Calculated properties

Task: estimate the TM result for the Y_{Sr} defect in Sr2CaAl9 (No. 166) (1 in 8) (remark: doubtful: it includes the strain energy of another functional's geometry).
Answer: substitution energy -0.7 eV

Task: estimate the r2SCAN result for Al substituting for Zn (next to 4 Pt and 4 Zn) in ZrPtZn2 (F-43m) (1 in 16).
Answer: substitution energy -0.9 eV

Q: What does LDA give for the As_{O} defect (1-fold site) in tetragonal PbTiO3 (1 in 18) (remark: doubtful: it includes the strain energy of another functional's geometry)?
A: The substitution energy is 6.4 eV.

Q: What does SevenNet-0 (machine-learned potential) give for the Ru_{Fe} defect in MnFe2Ga3 (No. 65) (1 in 12)?
A: The substitution energy is -0.3 eV.